Simulation summary

Within r²SCAN, GdCo₂IrB₂ (space group Cmmm) is found to have a bulk modulus of 220 GPa.
Within r2SCAN+rVV10, SrGeP₂ (space group I-42d) is found to have a bulk modulus of 55 GPa.
Within r²SCAN, CoCu₃In₂ (space group P6₃/mmc) is found to have a bulk modulus of 114 GPa.
YCu₂ (space group P6/mmm) was studied in r²SCAN, where its bulk modulus equals 88 GPa.
Within r²SCAN, YReSi (space group P-62m) is found to have a bulk modulus of 141 GPa.
Hf₃Cd (space group R3m) was studied in r²SCAN, where its bulk modulus equals 100 GPa.
BaIr2GeSi (space group P4/nmm) was studied in r²SCAN, where its bulk modulus equals 81 GPa.
Li₈Pb₃ (space group R-3m) was studied in r²SCAN, where its bulk modulus equals 27 GPa.
Within r²SCAN, ThIrGe₃ (space group I4mm) is found to have a bulk modulus of 126 GPa.
Within r2SCAN+rVV10, AuSiAs (space group R3m) is found to have a bulk modulus of 76 GPa.
NaLi₂Pt₂Zn₃ (space group R3m) was studied in r²SCAN, where its bulk modulus equals 79 GPa.
Within r²SCAN, YMgAg (space group P-62m) is found to have a bulk modulus of 62 GPa.
Within r²SCAN, Ce2ZrO6 (space group P21/m) is found to have a bulk modulus of 169 GPa.
TiBeSi (space group Pnma) was studied in r²SCAN, where its bulk modulus equals 145 GPa.
A15 V₃Sn was studied in PBE, where its bulk modulus equals 163 GPa.
Ni4B3 (space group C2/c) was studied in r²SCAN, where its bulk modulus equals 234 GPa.
KBSe₃ (space group Cc) was studied in r2SCAN+rVV10, where its bulk modulus equals 22 GPa.
Within r2SCAN+rVV10, TiPO3F3 (space group P-1) is found to have a bulk modulus of 35 GPa.
Ni₃Ga₄ (space group P4/mmm) was studied in r²SCAN, where its bulk modulus equals 150 GPa.
Within r²SCAN, YGaAl (space group P-6m2) is found to have a bulk modulus of 74 GPa.
D03 LaMg₃ was studied in PBE, where its bulk modulus equals 37 GPa.
Fe₂Ga₃ (space group P4/m) was studied in r²SCAN, where its bulk modulus equals 131 GPa.
Within r²SCAN, Ta2ZnAl3 (space group R-3m) is found to have a bulk modulus of 166 GPa.
Within r²SCAN, KGaMo2O8 (space group P-3) is found to have a bulk modulus of 18 GPa.
Within r²SCAN, NaWF7 (space group Cm) is found to have a bulk modulus of 12 GPa.
Within r2SCAN+rVV10, NiB₂O₄ (space group C2/c) is found to have a bulk modulus of 223 GPa.
Within PBE, Ta₃Co₇B₂ (space group R-3m) is found to have a bulk modulus of 264 GPa.
CrMn (space group P4/nmm) was studied in r²SCAN, where its bulk modulus equals 90 GPa.
Within r²SCAN, Cu₃ScS₃ (space group R-3) is found to have a bulk modulus of 89 GPa.
Within r²SCAN, Na₃Y₃C₂Cl₄ (space group P-3m1) is found to have a bulk modulus of 56 GPa.
Within r²SCAN, BaTeO₃ (space group P2₁/m) is found to have a bulk modulus of 48 GPa.
Gd₂IrAu₃Ga₄ (space group P-4m2) was studied in r²SCAN, where its bulk modulus equals 118 GPa.